[r2SCAN+U] NaTiSi2O6 [P-1]: EFG Vzz (Na) = 1.31 ×10²¹ V/m², η of the EFG at Na = 0.34, magnitude of e²qQ/h at the Na site = 3.30 MHz, highest NQR transition frequency for Na = 1.68 MHz, EFG Vzz (Ti) = 6.80 ×10²¹ V/m², η of the EFG at Ti = 0.26
[DFT-r2SCAN] monoclinic Ti8AlSn2 [C2/m]: ΔEf = -0.28 eV per atom
[r2SCAN+U+rVV10] monoclinic MnGe2Cl6 [C2/m]: EFG Vzz (Mn) = -4.54 ×10²¹ V/m², η of the EFG at Mn = 0.26, magnitude of e²qQ/h at the Mn site = 36.2 MHz, highest NQR transition frequency for Mn = 10.7 MHz, EFG Vzz (Ge) = -3.65 ×10²¹ V/m², η of the EFG at Ge = 0.91
[DFT-r2SCAN] Mg3PtSn [C2/m]: ρλ product along the least favorable axis = 29.1 ×10⁻¹⁶ Ω m²